First-principles data

ωB97X-D3(BJ) run on gas-phase proton-transfer reaction SiH2Cl2 + CH3SH → SiHCl2SCH3 + H2 finished: length of the newly formed Si–S bond in the first product = 2.09 Å, Mayer bond index for the Si-S bond formed in the first product = 1.24, charge on Si in the first product from Hirshfeld population analysis = 0.31 e, d(H–H) of the new bond in the second product = 0.76 Å, MBO of the newly formed H–H bond in the second product = 1.00